First-principles data

Compound, Method, Remark, "Substitution energy of Sb for Pd (Sb referenced to gas-phase SbH3 minus 3/2 H2, Pd to solid Pd) [eV]", Energy of segregation from the corresponding site 3.9 Å deep to this site (negative if favorable) [eV]
Sb in place of one Pd atom in the top plane of the Pd(100) surface, BEEF-vdW on rescaled rev-vdW-DF2 geometries, the same calculation in rev-vdW-DF2 missed its lab check on pure metals, -3.72, -0.35